DFT results

We ran HSE06 on the (11-20) surface of BeZnTe2 (P3m1) (10.3 Å film) and found that its calculated band gap is 2.7 eV. We ran HSE06 on a hexagonal In2PAs(11-20) slab (P-6m2) (3.9 Å thick) and found that its calculated band gap is 0.0 eV.